DFT results

HSE06 on r2SCAN geometries predicts that a Ga atom (neighbours O at 1.83, 1.84, 1.85 and 1.87 Å; nearest metal Zn at 3.01 Å; 2.47 Å from the defect) at interstitial H (charge +1; as a hydroxyl; nearest metals Ga at 2.5 Å, In at 2.7 Å, Zn at 3.0 Å, In at 3.2 Å and Ga at 3.6 Å) in InGaZnO4 quenched into the amorphous state at 270 K ps⁻¹ (remark: such values missed their lab check; a learned potential made the glass) has a nuclear quadrupole coupling constant C_Q of ⁷¹Ga of -12.4 MHz and a quadrupolar asymmetry of 0.44.